Computed values

According to WC, Al1 Au2 F6 Na1 (R3̄) (on the lattice of NaAg2AlF6) has a computed band gap of 0.62 eV.
According to BEEF-vdW, Sc2CO (R-3m) has a formation energy of -1.87 eV/atom.
At the DFT (PBEsol) level, Al2 Ga1 Mn6 V3 (Immm) (remark: doubtful) shows a formation energy of -0.30 eV/atom.
At the SOGGA level, Y3 Zr1 (Pm3̄m) shows a density of states within about 0.2 eV of the Fermi level of 1.291 states/eV per atom and a mean Fermi velocity of 3.058 10⁵ m/s.